First-principles data

| compound | symmetry | system | functional | result | experiment |
|---|---|---|---|---|---|
| Pt6GaSn | P4/mmm | - | DFT (PBE) | D(E) averaged from about 0.4 eV below to about 0.4 eV above EF 0.454 states/eV per atom | - |
| chalcopyrite MgSiP2 | I-42d | neutral Si-on-P antisite, 32-atom cell | DFT (PBE) | theoretical largest energy gap near the Fermi level 0.623 eV; theoretical HOMO-LUMO energy gap ΔEHL 0.431 eV | undoped MgSiP2 (chalcopyrite, I-42d): band gap = 2.03 eV |